Computed values

compound & system & method & remark & energy of the transition state relative to the neutral passivated site alone and a free H atom [eV] \\
\hline
As dangling bond with two Ga and one Al back bonds near the interface between Al$_{2}$O$_{3}$ and As-terminated GaAs(001) & 1.0 Å into the GaAs from interface 2, the lower As-terminated (001) face of GaAs against Al2O3, total charge 0, reaction: among the atoms of As• + HF, a step that breaks As-H and Al-F and forms As-H and Al-F & RPBE & one path at one site in one model; a more direct path may be much lower; an end point may not be fully relaxed; more than one step, with one saddle converged; not checked against measurements & -0.74 \\